At the rVV10 level, a sheet of W2Mo3S9Se (space group Cm) (1 layer) (remark: doubtful) shows an electron affinity (EA) of 4.20 eV.

At the HSE06+D3 level, a freestanding sheet of MgTe (space group R-3m) (4 layers) shows a cleavage energy of 0.17 J m-2.